HfZrO4 [Pc], vacancy of Hf, net spin 0 μB at charge 0 and 1 μB at charge -1 by DD-r2SCAN (remark: the same atoms are lower as another defect; a lower electronic state was found; the host also self-traps holes; such values missed their lab check) -> vertical photoionization energy for hole emission from charge state 0 5.96 eV